{"formula": "LiAl3In2S4Se4", "sg": "P-4", "xc": "hybrid DFT (HSE06)", "mixing energy relative to LiIn5S4Se4 and LiAl5S4Se4 in the P-42m structure [meV per atom]": 1.939}